Calculations on NiPdCu$_4$Zn$_6$ (I4/mmm) with GGA-PBEsol (remark: doubtful: the cell and its end members may not have kept one structure) yield a NiCu$_2$Zn$_3$–PdCu$_2$Zn$_3$ mixing energy (P4/mmm endmembers as reference) of 12.02 meV per atom.